r2SCAN+D3(BJ) run on TaVCdBr6 (Cm) (remark: doubtful: the cell and its end members may not have kept one structure) finished: V₂CdBr₆–Ta₂CdBr₆ mixing energy (C2/m endmembers as reference) = 101.3 meV atom⁻¹